Calculated properties

LaPd2Si (R-3m) by PET-OMAD-S (machine-learned potential) => C44 9.90 GPa, Hill-averaged Poisson ratio 0.400, aggregate compressional wave velocity VP 3.976 km/s, speed of sound (shear waves, polycrystal) 1.625 km/s, θD^el 202.8 K
Y2RhSi (Amm2) by MACE-MPA-0 (machine-learned potential) => wavenumber of the lowest-lying optical phonon at the Brillouin zone centre (negative if imaginary) 107.9 1/cm
In2Al2N3Sb (Pm), -1.5% biaxial strain in the (100) plane by PBEsol (remark: without LO-TO splitting) => highest phonon wavenumber at q = 0 (without LO–TO splitting) 717 1/cm
SnSi5C6 (P3m1), -2.4% biaxial strain in the (0001) plane by GFN1-xTB (tight binding) => E_strained − E_unstrained 21.63 meV/atom, average in-plane normal stress (+ tensile, − compressive) -12.90 GPa
MoSiGe (P3_212), at 3 GPa by HISS => theoretical minimum direct energy gap 1.195 eV
Zr2TiHfO8 (Imm2) by r2SCAN => enthalpy of formation -3.66 eV atom⁻¹
CdZn5S4Se2 (P3m1), at 1 GPa by r2SCAN => static relative permittivity 8.8
Mo3IrPt2 (P4/mmm) by r2SCAN => average volume per atom 15.0 Å³/atom